First-principles data

formula, symmetry, functional, mean distance d_avg of the 2 nearest atoms from the Te site [Å]
CsGaTe2, C2, DFT (r2SCAN), 2.638